When interstitial O in wurtzite AlN in P63mc (charge -1, spin 1/2, about Cs symmetry, nucleus: Al with 1 O at 1.73 Å and 3 N at 1.88 Å, 3.14 Å from the atom with the most spin) is calculated with r2SCAN on HSE06 geometries (remark: this charge is never the stable one; the isotropic part lacks core polarization), the ²⁷Al isotropic hyperfine coupling constant is -8.85 MHz and the ²⁷Al dipolar hyperfine coupling b (A∥ = a_iso + 2b) is 1.01 MHz.
We ran r2SCAN on HSE06 geometries on a vacancy of O next to interstitial H in alpha-Al2O3 in R-3c (charge 0, spin 1/2, about C1 symmetry, nucleus: Al with 5 O at 1.87 to 2.02 Å, with the most spin) (remark: this charge is never the stable one; the isotropic part lacks core polarization) and found that its ²⁷Al isotropic hyperfine coupling constant is 817 MHz and its ²⁷Al dipolar hyperfine coupling b (A∥ = a_iso + 2b) is 30.4 MHz.